DFT results

* PtS in P42/m: r²SCAN density-of-states mass of conduction electrons 0.72 m_0, CB effective density of states at 300 K 1.5e+19 per cm³, energy distance from the lowest conduction band to the next 1.57 eV, hole effective mass m_p* 1.0 m_0, hole DOS effective mass 3.4 m_0, effective DOS N_v (T = 300 K) 1.6e+20 per cm³
* VO(SeO3) in P21/c: r2SCAN+U density-of-states mass of conduction electrons 2.9 m_0, CB effective density of states at 300 K 1.2e+20 per cm³, energy of the next same-spin conduction band above the lowest conduction band 0.00 eV, energy of the opposite-spin conduction band minimum above the CBM 0.72 eV, hole effective mass m_p* 7.0 m_0, hole DOS effective mass 6.0 m_0